First-principles data

Compound	Space group	System	Method	Remark	Result
ZrRuAl	P31m, trigonal	cadmium on the aluminum site, 1 in 9	GGA-PBEsol	-	substitution energy 1.33 eV
Ba2Pt5Au5	Pmmm	Ca substituting for Ba (next to 6 Au and 12 Pt), 1 in 4	GGA-PBEsol	-	substitution energy 0.17 eV
PbSn5Te6	C2/m	(010) surface, 13.4 Å film	GGA-PBEsol	-	surface energy 0.34 J/m2
ordered Ge₀.₅Si₀.₅O₂	P2₁/c, monoclinic	(001) surface plane, 4.7 Å film	AM05	doubtful: it includes the strain energy of another functional's geometry	surface energy 1.19 J/m2
MgPbS₂	C2/m, monoclinic	-	r²SCAN	-	volume 22.1 Å³/atom
KMo₂O₂Cl₇	C2/c, monoclinic	sulfur on the chlorine site (site 4 of 4), 1 in 14	r²SCAN	-	net spin moment of the cell 3 μB; largest spin moment on one atom 0.463 μB
Ba2ZnNAs	P21/m	Cu substituting for Zn, 1 in 8	r²SCAN	-	lattice constant a 7.168 Å; lattice constant b 4.157 Å; lattice constant c 9.231 Å; mean distance from the doped site to its nearest neighbour 1.880 Å; change in volume per atom -0.286 %
Sc5ZrRh6	Cmmm	(010) surface, 6.7 Å film	r2SCAN+rVV10	-	work function 4.09 eV